compound	symmetry	method	remark	bulk modulus B [GPa]
ordered Mg0.25Zn0.5Hg0.25S	#82	PET-MAD-S 1.6+D3(BJ) (machine-learned potential)	-	68
NaAuCl4	P21/c	PET-OMAD-S+D3(BJ) (machine-learned potential)	-	18
LuAuPd4 intermetallic	#216	r²SCAN	-	155
lead niobium iridium oxide (Pb2NbIrO6)	#225	PBEsol	-	204
CdSeO4	#63	PBEsol	-	51
Pu4LaCo3	I4/mcm	r²SCAN	doubtful	49
La2MgSiO6	#148	PBEsol	-	176
FeNi12Ag3 intermetallic	#123	PBEsol	-	199
Sc4Po3Te	#221	r²SCAN	-	60
V2CoMg intermetallic	#216	PET-OMat-S (machine-learned potential)	-	127
AuMo4GeC2	#187	r²SCAN	-	226
lithium hafnium iridium germanide (LiHfIrGe)	#216	MACE-MPA-0 (machine-learned potential)	-	204